Compound & Space group & Theory & Volume [Å³/atom] \\
\hline
intermetallic Ag$_{9}$InSnBi & P3m1, no. 156 & PBE & 19.9 \\